First-principles data

| Formula | Case | Method | Remark | Excess stress per face along the cell's 6.20 Å edge (positive if tensile) [N/m] | Excess stress per face perpendicular to the cell's 6.20 Å edge (positive if tensile) [N/m] | Magnitude of the shear excess stress per face along the cell's 6.20 Å edge [N/m] |
|---|---|---|---|---|---|---|
| free-standing wz-AlN(0001) (bulk space group P6_3mc, thickness of 6 cation layers) | 2×2 supercell, 4 OH⁻ adsorbed on the positive surface and as many H⁺ on the negative surface per 33 Å² cell | r²SCAN+rVV10 | not checked against measurements; includes the effect of the field from its faces' net charge | 4.78 | 4.78 | 0.00 |